We ran ωB97X-D3(BJ) on gaseous Hf(NH2)(NMe2)2 (name: amidobis(dimethylamido)hafnium) and found that its net atomic charge of hafnium in the Hirshfeld scheme is 0.52 e, its net charge on the amido ligand from Hirshfeld population analysis is -0.21 e, its sum of Hirshfeld atomic charges within each NMe2 ligand is -0.16 e, its Hirshfeld atomic spin population of hafnium is 0.93, its Hirshfeld spin population of the amido group is 0.02 and its Hirshfeld spin population summed over the atoms of each NMe2 ligand is 0.03.
We ran ωB97X-D3(BJ) on gaseous HfCl3(OEt)⁻ (doublet, anion of: trichloro(ethoxo)hafnium) and found that its net atomic charge of hafnium in the Hirshfeld scheme is 0.40 e, its least positive Hirshfeld partial charge among the chlorine atoms is -0.37 e, its most positive Hirshfeld charge on a single Cl atom is -0.35 e, its q_Hirshfeld(OEt) is -0.32 e, its Hirshfeld atomic spin population of hafnium is 0.85 and its lowest Hirshfeld spin population (Nα − Nβ) on one Cl atom is 0.03.